Simulation summary

| formula | space group | system | theory | result |
|---|---|---|---|---|
| Ni6 Se1 Sn1 Te1 | I4mm | - | GGA-PBEsol | lowest optical phonon at the zone centre (negative if imaginary) 74.81 cm⁻¹ |
| Ge1 O6 V2(1 0 0) slab | C2/m | film 6.9 angstroms in thickness | PBEsol+DMFT | largest lasting moment of a d shell in the paramagnet 0.832 μB; largest instantaneous moment of a d shell 1.592 μB; mass enhancement of the quasiparticles 2.570 |
| La3P2S | P-3m1 | (11-20) surface, 4.2 Å film | r²SCAN | surface energy 1.1 J/m² |
| F2 Ni1 Pt1 | R-3m | - | PET-OMat-S (machine-learned potential) | volume 16 Å³ per atom |